compound, symmetry, system, theory, remark, result, lab value
Al2Pb, Fm-3m, -, LDA, doubtful, density of states within about 0.2 eV of the Fermi energy 0.263 states/eV per atom, -
PbSrGe2O6, P4/mmm, +2.25% [001] uniaxial strain, PBEsol, -, mean transverse strain ε_trans -0.612 %, -
CaFCl, P4/nmm, ε_biax = +1.5% in the (001) plane, optB88-vdW, -, m_e* 0.79 mₑ, -
AlGa3N4, P3m1, ε_biax = +2.4% in the (10-10) plane, PBE, -, calculated VBM–CBM gap 2.03 eV, "Al0.25Ga0.75N (alloy): optical gap 4.2 eV (film, nanostructure, 10 K, approximate absorption edge, waveguide layer in GaN quantum dot heterostructure, photoluminescence excitation)"